Crystal, Symmetry, Functional, μs (repulsion due to spin fluctuations)
WPd₂, No. 139, DFT-LDA, 0.30